Simulation summary

Calculations on GeSi2 (space group C2/m) (under uniaxial strain of +1.5% in the [100] direction) with SevenNet-l3i5 (machine-learned potential) yield an atomic volume of 21.6 A^3/atom.
Calculations on SrAg2Ga (space group R-3m) with r²SCAN yield a theoretical density of 6.343 g/cm³, a ⟨dNN⟩ of 2.828 Å, a lattice parameter a of 4.572 Å, a unit-cell edge length c of 16.19 Å and a ⟨dNN⟩ (Ag site, 6-fold coordination) of 2.770 Å.
With HSE, we obtain for Ge2SbAlTe5 (space group P3m1) a theoretical minimum direct band gap of 0.701 eV.
With rigid-ion Morse (force field), we obtain for barium titanium zirconium oxide (Ba2TiZrO6) (space group P4/mmm) (1.5 GPa) an atomic volume of 13.7 A^3/atom.